{"compound": "tetragonal rutile tin dioxide", "system": "W on the Sn site, charge +1, spin 1/2, about D2h symmetry, nucleus: Sn with 6 O at 2.06 to 2.11 Å, 3.73 Å from the atom with the most spin, mean of 4 alike", "method": "HSE06", "remark": "sensitive to the k-mesh; the isotropic part lacks core polarization", "isotropic ¹¹⁹Sn hyperfine coupling constant A_iso [MHz]": -203, "A_dip(¹¹⁹Sn) (A∥ = A_iso + 2A_dip) [MHz]": -5.37}